trigonal platinum dibismuthide (#157), r2SCAN-optimized geometry by HSE06 + Boltzmann transport with a constant mean free path (remark: the same calculation in r2SCAN missed its lab check; without dispersion, so weakly bound layers or chains may lie too far apart) -> ordinary weak-field Hall coefficient at 295 K (negative if electron-like) (field along a) 6.95 ×10⁻¹⁰ m³/C, ordinary weak-field Hall coefficient at 295 K (negative if electron-like) (field along c) 8.00 ×10⁻¹⁰ m³/C, ordinary weak-field Hall coefficient at 295 K (negative if electron-like) (averaged over directions) 7.30 ×10⁻¹⁰ m³/C
Ni3Sn-type lanthanum trialuminide (#194), r2SCAN-optimized geometry by r²SCAN + Boltzmann transport with a constant relaxation time (remark: this method missed its lab check on Hall coefficients for a constant mean free path; the mean Hall coefficient's sign depends on the scattering that is assumed; so anisotropic that a polycrystal's value can lie far from the mean) -> ordinary weak-field Hall coefficient at 295 K (negative if electron-like) (field along a) 5.01 ×10⁻¹⁰ m³/C, ordinary weak-field Hall coefficient at 295 K (negative if electron-like) (field along c) 2.51 ×10⁻¹⁰ m³/C, ordinary weak-field Hall coefficient at 295 K (negative if electron-like) (averaged over directions) 4.18 ×10⁻¹⁰ m³/C
LuAuGe (#186), r2SCAN-optimized geometry by r²SCAN + Boltzmann transport with a constant relaxation time (remark: this method missed its lab check on Hall coefficients for a constant mean free path; the mean Hall coefficient's sign depends on the scattering that is assumed) -> ordinary weak-field Hall coefficient at 295 K (negative if electron-like) (field along a) 129 ×10⁻¹⁰ m³/C, ordinary weak-field Hall coefficient at 295 K (negative if electron-like) (field along c) 148 ×10⁻¹⁰ m³/C, ordinary weak-field Hall coefficient at 295 K (negative if electron-like) (averaged over directions) 135 ×10⁻¹⁰ m³/C
SrHg2 (#74), relaxed using the r2SCAN functional, a the shortest axis and c the longest by LAK + Boltzmann transport with a constant relaxation time (remark: the same calculation in r2SCAN missed its lab check on Hall coefficients for a constant mean free path; a component's sign depends on the scattering that is assumed) -> ordinary weak-field Hall coefficient at 295 K (negative if electron-like) (field along a) 2.72 ×10⁻¹⁰ m³/C, ordinary weak-field Hall coefficient at 295 K (negative if electron-like) (field along b) 16.4 ×10⁻¹⁰ m³/C, ordinary weak-field Hall coefficient at 295 K (negative if electron-like) (field along c) 1.52 ×10⁻¹⁰ m³/C, ordinary weak-field Hall coefficient at 295 K (negative if electron-like) (averaged over directions) 6.86 ×10⁻¹⁰ m³/C
LaRh (#63), r2SCAN cell and atomic positions, with b > c > a by HSE06 + Boltzmann transport with a constant relaxation time (remark: the same calculation in r2SCAN missed its lab check on Hall coefficients for a constant mean free path) -> ordinary weak-field Hall coefficient at 295 K (negative if electron-like) (field along a) -4.34 ×10⁻¹⁰ m³/C, ordinary weak-field Hall coefficient at 295 K (negative if electron-like) (field along b) 6.96 ×10⁻¹⁰ m³/C, ordinary weak-field Hall coefficient at 295 K (negative if electron-like) (field along c) -27.9 ×10⁻¹⁰ m³/C, ordinary weak-field Hall coefficient at 295 K (negative if electron-like) (averaged over directions) -8.43 ×10⁻¹⁰ m³/C
cubic Laves phase Au2Pb, r2SCAN-optimized geometry by PBEsol + Boltzmann transport with a constant mean free path (remark: the same calculation in r2SCAN missed its lab check) -> ordinary weak-field Hall coefficient at 295 K (negative if electron-like) -22.0 ×10⁻¹⁰ m³/C
ordered PtCd0.5Zn0.5 (#123) by PBEsol + Boltzmann transport with electron-phonon scattering (remark: the same calculation in r2SCAN missed its lab check on Hall coefficients for a constant mean free path) -> ordinary weak-field Hall coefficient at 295 K (negative if electron-like) (field along a) 0.118 ×10⁻¹⁰ m³/C, ordinary weak-field Hall coefficient at 295 K (negative if electron-like) (field along c) 1.70 ×10⁻¹⁰ m³/C, ordinary weak-field Hall coefficient at 295 K (negative if electron-like) (averaged over directions) 0.647 ×10⁻¹⁰ m³/C, phonon-limited Hall mobility at 295 K (from the means over directions) 20 cm²/(V s)
CsHg (P-1), r2SCAN structure, axes a < b < c by HSE06 + Boltzmann transport with a constant mean free path (remark: the same calculation in r2SCAN missed its lab check; the mean Hall coefficient's sign depends on the scattering that is assumed) -> ordinary weak-field Hall coefficient at 295 K (negative if electron-like) (averaged over directions) 3.19 ×10⁻¹⁰ m³/C